1. methylated amorphous SiO₂ with 2.8 Si-CH₃/nm² and 1.4 OH/nm² (model of SiOCH), hexamethyldisilazane adsorbed, in-plane cell area 1.45 nm²: transition-state theory on optB88-vdW//r2SCAN+rVV10 (remark: not checked against measurements; one patch of a glass that a learned potential made; the slab may have a lower form) Arrhenius E_des for intact molecular desorption at 250 °C 1.15 eV, log10 of the molecular desorption rate constant in s⁻¹ at 150 °C 5.1, log10 of the molecular desorption rate constant in s⁻¹ at 250 °C 7.7, log10 of the molecular desorption rate constant in s⁻¹ at 350 °C 9.5, log10 of the molecular desorption rate constant in s⁻¹ at 450 °C 10.8
2. AlP (F-43m), Be on Al's site at the intrinsic stacking fault on (111), charge -1: r2SCAN (VASP) (remark: not checked against measurements; uncertain by about 0.005 eV from the potential step across the fault) dopant segregation energy at the site closest to the fault plane, taken from the side of the polar fault with the lower dopant energy, negative values meaning segregation is favored 0.053 eV, dopant segregation energy at the most favorable site near the fault, taken from the side of the polar fault with the lower dopant energy, negative values meaning segregation is favored 0.000 eV
3. the Mo adatom on Mo/Si-terminated A15 Mo3Si(100), ideal cut, lowest-energy termination: RPBE (remark: not checked against measurements) effective formation energy with chemical potentials set by the stoichiometric bulk crystal at 300 °C 1.28 eV
4. gaseous TaCl4(dmae), name: tetrachloro(2-dimethylaminoethoxo)tantalum: r2SCAN-D4//ωB97X-D3(BJ) (remark: not checked against measurements) vertical ionization energy 9.47 eV, adiabatic ionization energy (AIE) 9.14 eV, EA_vert 1.36 eV, EA (adiabatic) 1.69 eV, anion VDE 1.93 eV
5. reaction MoH2(EtCp)2(g) + 4 chd(g) → Mo(s) + 4 C6H6(g) + 7 C2H4(g), chd: 1,3-cyclohexadiene: optB88-vdW//rev-vdW-DF2 (remark: this method missed its lab check, putting depositions too far uphill) reaction energy (electronic) 1.37 eV, thermodynamic driving force as ΔG of reaction at 200 °C, each gas at 1 bar -3.54 eV, thermodynamic driving force as ΔG of reaction at 300 °C, each gas at 1 bar -4.49 eV, thermodynamic driving force as ΔG of reaction at 400 °C, each gas at 1 bar -5.43 eV
6. gaseous CuCp(NCMe)⁺, doublet, cation of: (acetonitrile)(cyclopentadienyl)copper: ωB97X-D3(BJ) distance from the Cu centre to the nearest ligand C atom 2.229 Å, max. central atom-ligand distance d(Cu-C) 2.254 Å, Cu–N distance 1.900 Å, Cp–Cu–N bond angle 179 deg
7. Me3Al on the unpassivated MgO(100) surface, molecular adsorption, coverage 0.71 nm⁻²: RPBE-D3//r2SCAN+rVV10 (remark: not checked against measurements) ΔE_ads relative to ½ Al2(CH3)6(g) -1.56 eV
8. clean (010)-oriented NiSi surface (Pnma convention, b shorter than a and c), O atom (in CO; bonded to C) of reacted Ni(CO)4 (split into C3NiO3 (on Ni and Si) and CO (on Ni)), 0.89 nm⁻² coverage: RPBE ΔSCF on r2SCAN+rVV10 geometries (remark: its lab check passed, but had no case like this; the thin slab distorts; the surface is metastable, as it has a lower form; other products may be lower) O 1s binding energy (referenced to the Fermi level, calibrated to one measured line) 532.70 eV